Computed values

formula	space group	functional	result
K3Nd3US8	R-3m, rhombohedral	r2SCAN+rVV10	U–S nearest-neighbor distance 2.73 angstrom; Nd–S nearest-neighbor distance 2.84 angstrom; K–S nearest-neighbor distance 3.20 angstrom
Rb3K4LiI8	R-3m, rhombohedral	r2SCAN+rVV10	Li–I nearest-neighbor distance 3.32 angstrom; K–I nearest-neighbor distance 3.45 angstrom; Rb–I nearest-neighbor distance 3.57 angstrom
Mg5Cu6Al	Immm, orthorhombic	r2SCAN meta-GGA	Cu–Al nearest-neighbor distance 2.53 angstrom; Mg–Cu nearest-neighbor distance 2.63 angstrom
Fe2As3S	Pm, monoclinic	r2SCAN meta-GGA	Fe–S nearest-neighbor distance 2.26 angstrom; Fe–As nearest-neighbor distance 2.34 angstrom
Rb2CeNpN4	P2/m, monoclinic	r2SCAN meta-GGA	Np–N nearest-neighbor distance 2.07 angstrom; Ce–N nearest-neighbor distance 2.34 angstrom; Rb–N nearest-neighbor distance 3.00 angstrom
Rb2SnTe3	P-1, triclinic	r2SCAN+rVV10	Sn–Te nearest-neighbor distance 2.70 angstrom; Rb–Te nearest-neighbor distance 3.66 angstrom
KYbSiS4	P21	r2SCAN meta-GGA	Si–S nearest-neighbor distance 2.10 angstrom; Yb–S nearest-neighbor distance 2.75 angstrom; K–S nearest-neighbor distance 3.22 angstrom
Rb2PuI4Br2	C2/m, monoclinic	r2SCAN+rVV10	Pu–Br nearest-neighbor distance 2.74 angstrom; Pu–I nearest-neighbor distance 2.99 angstrom; Rb–Br nearest-neighbor distance 3.45 angstrom
Zr2CoIr2CuAl2	P-4m2, tetragonal	r2SCAN meta-GGA	Co–Al nearest-neighbor distance 2.70 angstrom; Ir–Al nearest-neighbor distance 2.70 angstrom; Zr–Co nearest-neighbor distance 2.71 angstrom; Zr–Ir nearest-neighbor distance 2.71 angstrom; Zr–Cu nearest-neighbor distance 2.72 angstrom
Mn5W(PO4)6	P1, triclinic	r2SCAN+U	P–O nearest-neighbor distance 1.49 angstrom; W–O nearest-neighbor distance 1.85 angstrom; Mn–O nearest-neighbor distance 1.87 angstrom
Sc4TiAl5	P4/mmm, tetragonal	r2SCAN meta-GGA	Ti–Al nearest-neighbor distance 2.77 angstrom; Sc–Al nearest-neighbor distance 2.91 angstrom
C20H22O4	C2, monoclinic	r2SCAN+rVV10	C–H nearest-neighbor distance 1.08 angstrom; C–O nearest-neighbor distance 1.22 angstrom; nearest-neighbour C–C distance 1.34 angstrom
AgPdTi2F11	C2/m, monoclinic	r2SCAN meta-GGA	Ti–F nearest-neighbor distance 1.80 angstrom; Pd–F nearest-neighbor distance 2.16 angstrom; Ag–F nearest-neighbor distance 2.30 angstrom
Sr2ZnCoO2S2	P3m1	r2SCAN meta-GGA	Co–O nearest-neighbor distance 1.85 angstrom; Zn–O nearest-neighbor distance 1.88 angstrom; Co–S nearest-neighbor distance 2.37 angstrom; Sr–O nearest-neighbor distance 2.39 angstrom; Zn–S nearest-neighbor distance 2.42 angstrom
CoSn3	P21/m, monoclinic	r2SCAN meta-GGA	Co–Sn nearest-neighbor distance 2.59 angstrom
Ba2CdO2Br2	C2/m, monoclinic	r2SCAN+rVV10	Cd–O nearest-neighbor distance 2.03 angstrom; Ba–O nearest-neighbor distance 2.54 angstrom; Cd–Br nearest-neighbor distance 3.19 angstrom
MgHfB4	Immm	r2SCAN meta-GGA	nearest-neighbour B–B distance 1.79 angstrom; Mg–B nearest-neighbor distance 2.49 angstrom; Hf–B nearest-neighbor distance 2.50 angstrom
La3Fe4CmO12	Pm, monoclinic	r2SCAN+U	Fe–O nearest-neighbor distance 2.00 angstrom; Cm–O nearest-neighbor distance 2.35 angstrom; La–O nearest-neighbor distance 2.40 angstrom
SrFe12B6	R-3m, rhombohedral	r2SCAN meta-GGA	Fe–B nearest-neighbor distance 2.06 angstrom; Sr–B nearest-neighbor distance 3.11 angstrom
CuC4N2H4Cl2	C2/m, monoclinic	r2SCAN+rVV10	C–H nearest-neighbor distance 1.08 angstrom; C–N nearest-neighbor distance 1.34 angstrom; Cu–N nearest-neighbor distance 2.01 angstrom; Cu–Cl nearest-neighbor distance 2.29 angstrom
CaMgCuGe2	I-4m2, tetragonal	r2SCAN meta-GGA	nearest-neighbour Ge–Ge distance 2.45 angstrom; Cu–Ge nearest-neighbor distance 2.59 angstrom; Mg–Ge nearest-neighbor distance 2.59 angstrom; Ca–Ge nearest-neighbor distance 3.20 angstrom
NdPd2Si	Pnma, orthorhombic	r2SCAN meta-GGA	Pd–Si nearest-neighbor distance 2.51 angstrom; Nd–Pd nearest-neighbor distance 2.99 angstrom
Ni5Rh2Pd2	P-1, triclinic	r2SCAN meta-GGA	nearest-neighbour Ni–Ni distance 2.52 angstrom; Ni–Rh nearest-neighbor distance 2.52 angstrom; Ni–Pd nearest-neighbor distance 2.55 angstrom
C11H11ClN4O2	Cc, monoclinic	r2SCAN+rVV10	H–N nearest-neighbor distance 1.02 angstrom; C–H nearest-neighbor distance 1.08 angstrom; C–O nearest-neighbor distance 1.22 angstrom; C–N nearest-neighbor distance 1.30 angstrom; nearest-neighbour C–C distance 1.38 angstrom; C–Cl nearest-neighbor distance 1.74 angstrom
Ni5Pt3	Cmmm, orthorhombic	r2SCAN meta-GGA	Ni–Pt nearest-neighbor distance 2.53 angstrom
SrPd4SnP2	P4/mmm, tetragonal	r2SCAN meta-GGA	nearest-neighbour P–P distance 2.28 angstrom; Pd–P nearest-neighbor distance 2.46 angstrom; Pd–Sn nearest-neighbor distance 2.69 angstrom; Sr–Pd nearest-neighbor distance 3.18 angstrom
Ni15GaAl4	P4/mmm, tetragonal	r2SCAN meta-GGA	Ni–Al nearest-neighbor distance 2.49 angstrom; nearest-neighbour Ni–Ni distance 2.49 angstrom; Ni–Ga nearest-neighbor distance 2.50 angstrom
BaLaCoO4	Cm, monoclinic	r2SCAN+U	Co–O nearest-neighbor distance 1.96 angstrom; La–O nearest-neighbor distance 2.41 angstrom; Ba–O nearest-neighbor distance 2.56 angstrom
Sr2PAt	R-3m, rhombohedral	r2SCAN+rVV10	Sr–P nearest-neighbor distance 3.02 angstrom; Sr–At nearest-neighbor distance 3.59 angstrom
Y3Rh2Pd	P4/mmm, tetragonal	r2SCAN meta-GGA	Y–Rh nearest-neighbor distance 2.95 angstrom; Y–Pd nearest-neighbor distance 3.02 angstrom
Ca3LaPt8	P3m1, trigonal	r2SCAN meta-GGA	nearest-neighbour Pt–Pt distance 2.69 angstrom; Ca–Pt nearest-neighbor distance 3.14 angstrom; La–Pt nearest-neighbor distance 3.17 angstrom
Sc2Mn3Al	C2, monoclinic	r2SCAN meta-GGA	nearest-neighbour Mn–Mn distance 2.57 angstrom; Mn–Al nearest-neighbor distance 2.65 angstrom; Sc–Al nearest-neighbor distance 3.02 angstrom